{"formula": "β-(AlxGa1−x)2O3 (x = 0.375)/β-Al0.5In0.25Ga1.25O3, strained to β-Al0.75Ga1.25O3 (001)", "xc": "a dielectric-dependent hybrid + SOC", "CBO (β-Al0.5In0.25Ga1.25O3 relative to β-Al0.75Ga1.25O3) [eV]": -0.512, "calculated E_g(β-Al0.75Ga1.25O3) [eV]": 5.937, "calculated E_g(β-Al0.5In0.25Ga1.25O3) [eV]": 5.264}
{"formula": "ZnTe/Hg0.1875Zn0.125Cd0.6875Se, strained to ZnTe (001)", "xc": "HSE06 + SOC", "CBO (Hg0.1875Zn0.125Cd0.6875Se relative to ZnTe) [eV]": -1.520, "VBO (ZnTe relative to Hg0.1875Zn0.125Cd0.6875Se) [eV]": 0.621, "calculated E_g(ZnTe) [eV]": 1.989, "calculated E_g(Hg0.1875Zn0.125Cd0.6875Se) [eV]": 1.090}
{"formula": "MgTe/Hg0.5Mg0.5S0.25Te0.75, strained to CdTe (001)", "xc": "HSE06 + SOC", "CBO (Hg0.5Mg0.5S0.25Te0.75 relative to MgTe) [eV]": -1.420, "VBO (MgTe relative to Hg0.5Mg0.5S0.25Te0.75) [eV]": -0.487, "calculated E_g(MgTe) [eV]": 2.935, "calculated E_g(Hg0.5Mg0.5S0.25Te0.75) [eV]": 1.028}
{"formula": "In0.5625Ga0.4375As0.125P0.875/GaAs, strained to GaAs (001)", "xc": "HSE06 + SOC", "CBO (GaAs relative to In0.5625Ga0.4375As0.125P0.875) [eV]": -0.052, "VBO (In0.5625Ga0.4375As0.125P0.875 relative to GaAs) [eV]": -0.318, "calculated E_g(In0.5625Ga0.4375As0.125P0.875) [eV]": 1.674, "calculated E_g(GaAs) [eV]": 1.304}